Simulation summary

crystal	space group	theory	result
Zr6AuSb2	P-62m	r2SCAN meta-GGA	zz component of the Au electric-field-gradient tensor in its principal axis system 11.0 ×10²¹ V/m²; ηQ(Au) 0.00; abs(CQ) for Au 146 MHz; highest zero-field quadrupole resonance frequency of the Au nuclei 73.1 MHz
Ag2TeSeS2	Cc	r2SCAN+rVV10	square root of the a-axis mean-square displacement of Ag at 298 K 0.190 Å; Ag rms displacement from equilibrium along b, ⟨u_b²⟩^(1/2), at 298 K 0.187 Å; u_rms of Ag along c at 298 K 0.210 Å; square root of the a-axis mean-square displacement of Te at 298 K 0.131 Å; Te rms displacement from equilibrium along b, ⟨u_b²⟩^(1/2), at 298 K 0.121 Å; u_rms of Te along c at 298 K 0.137 Å
Cs2CuICl6	I4/mmm	r2SCAN+rVV10 shifted to the HSE06 gap	refractive index at a wavelength of 589 nm 0.90
Ba5Ge2Bi	I4/mcm	r2SCAN meta-GGA	barycentre of the filled part of the Ba 5p band referenced to the valence band edge Ev -14.33 eV; barycentre of the filled part of the Ge 4s band referenced to the valence band edge Ev -7.55 eV; barycentre of the filled part of the Ge 4p band referenced to the valence band edge Ev -1.36 eV